PBEsol run on Hf2NaN3 (space group #164) finished: static dielectric constant = 32.7
r²SCAN+D3(BJ) run on SrBaTe2 (space group #123) finished: static dielectric constant = 11.4
r2SCAN run on Na2CdSnSe3S (space group P1) finished: static dielectric constant = 7.8
PBEsol run on RbK2NaBr4 (space group P2/m), +3% biaxial strain in the (001) plane finished: static dielectric constant = 8.4
PBEsol run on ZnHOF (space group #160), R3m before relaxation finished: static dielectric constant = 7.8
PBEsol run on Rh2InCu3O6 (space group #12) (remark: doubtful) finished: static dielectric constant = 11.8
r2SCAN run on AlGaSrTe4 (space group #125), using the BaGaAlTe4 cell parameters finished: static dielectric constant = 12.3
r2SCAN run on Rb3InP2 (space group Ibam), on the lattice of K3InP2 (remark: doubtful) finished: static dielectric constant = 10.2